We ran a learned potential, Reuss's bound at 300 K, on a structure that the potential relaxed and DFT didn't on Bi3Ba4 in I-43d and found that its MLFF Reuss bound on the bulk modulus at T = 300 K is 27.1 GPa.
We ran a calculation of effective masses (r2SCAN on HSE06+D3's structure, without spin-orbit coupling) on Bi2S2IBr in P2/c and found that its hole effective mass in the lightest direction is 0.45 m_0, its maximum eigenvalue of the hole effective-mass tensor is 1.77 m_0, its energy separation between the highest and second-highest valence bands at the VBM k-point is 0.17 eV, its minimum CB to CB+1 separation ΔE_min around the CBM is 0.00 eV and its minimum splitting between the top two valence bands near the VBM is 0.14 eV.
We ran DFT (r2SCAN) on Li4Zn(CN2)C in P-6m2 and found that its net magnetization is 0.0 μB/atom.
We ran r2SCAN+rVV10 on NaCl-type lanthanum arsenide and found that its density is 6.03 g/cm3, its energy above the lowest-energy combination of other phases is -270 meV atom⁻¹, its atomization energy per atom is 5.48 eV per atom and its DOS at the Fermi level is 0.02 per eV per atom. In the lab, it shows a cohesive energy of 1039 kJ/mol (heats of formation).
When CdBaAsF in P4/nmm is calculated with r2SCAN+rVV10, the V/N is 23 Å³/atom.
We ran DFT (r2SCAN) on Hg2Rb in Imma and found that its width of the transparency window above the lowest plasmon is 0.00 eV, its width of the hyperbolic energy window is 0.05 eV, its chroma C* is 22, its CIE L* is 52, its a* is 5 and its CIELAB b* is -21.
When SiCl2 in Cmcm is calculated with r2SCAN+D4, the net magnetization is 0.0 μB/atom.
We ran Boltzmann equation in PET-MAD, on a structure that the potential relaxed and DFT didn't on InSbO3 in Pnma (temperature: 300) and found that its mean phonon thermal conductivity κph at 300 K from the Peierls-Boltzmann equation with a learned interatomic potential is 6.56 W m-1 K-1, its maximum directional lattice thermal conductivity κ_lat at T = 300 K (BTE with MLIP force constants) is 8.63 W m-1 K-1, its κL along the lowest-κ direction at 300 K (MLIP, BTE) is 5.43 W m-1 K-1, its ratio of largest to smallest principal lattice thermal conductivity at 300 K from the phonon Boltzmann equation with a machine-learnt potential is 1.59, its average lattice thermal conductivity without isotope scattering at 300 K from the Boltzmann transport equation with a machine-learned interatomic potential is 6.58 W m-1 K-1 and its avg. phonon linewidth/frequency (300 K, BTE, ML potential) is 2.0 %.
When TiLiKO3 in C2/c is calculated with hybrid DFT (HSE06) (remark: without LO-TO splitting), the highest Γ-point phonon frequency is 830 cm-1.
When Be4CaNaAs4 in Cmmm is calculated with r2SCAN+rVV10, the smallest eigenvalue of the plasma frequency tensor is 0.83 eV, the total solar absorptance of a smooth, flat surface is 57 %, the plasmonic figure of merit −ε′/ε″ at 633 nm is 0.00, the optical reflectivity at a wavelength of 633 nm is 12 %, the visible light transmission (VLT) at 10 nm film thickness is 81 % and the polarization-dependent reflectance difference (633 nm) is 29 points.
We ran DFT (r2SCAN) on Ti2ZnPbO6 in R3 and found that its formation energy per atom is -2.5 eV per atom.
We ran a learned potential, at 300 K with vibrations, on a structure that the potential relaxed and DFT didn't on Cu3NiP2 in Pn-3m and found that its MLIP atomic volume at 300 K with phonon contributions is 13.31 Å³/atom.
When ZnZr3 in Pm-3m is calculated with DFT (r2SCAN), the formation energy per atom is -0.1 eV per atom.
We ran r2SCAN+rVV10 on AlBiCl6 in R-3 and found that its formation energy per atom is -1.5 eV per atom.
We ran DFT (PBE) on IrYP in P6_3/mmc and found that its formation energy per atom is -1.2 eV per atom.
When Ba4OI6 in P6_3mc is calculated with r2SCAN+rVV10, the lowest zone-center optical phonon frequency is 36 cm-1, the highest optical phonon frequency for q → 0 including the nonanalytic term is 318 cm-1 and the mean infrared-active phonon frequency is 87 cm-1.
When Co3SnGe2 in P6/mmm is calculated with DFT (r2SCAN), the V/N is 14 Å³/atom.
We ran rev-vdW-DF2 on Na4H2O in R-3m and found that its formation energy per atom is -0.7 eV per atom.
We ran r2SCAN+D4 on Li6NCl3 in R-3 and found that its calculated energy gap is 3.1 eV.
We ran DFT (r2SCAN) on CsSbCO3F2 in P-1 and found that its calculated lowest direct bandgap is 4.62 eV.
When PdRaH3 in I4/mmm is calculated with hybrid DFT (HSE06), the V/N is 15 Å³/atom.
We ran DFT (r2SCAN) on GaY2TlS4 in R-3m and found that its conduction-band effective mass is 1.32 m_0.
We ran hybrid DFT (HSE06) on BiO(IO3) (bismuth oxide iodate) in P2_1 and found that its calculated lowest direct bandgap is 4.36 eV.
We ran hybrid DFT (HSE06) on K2NaS3C3N3 in R3 and found that its calculated lowest direct bandgap is 5.58 eV.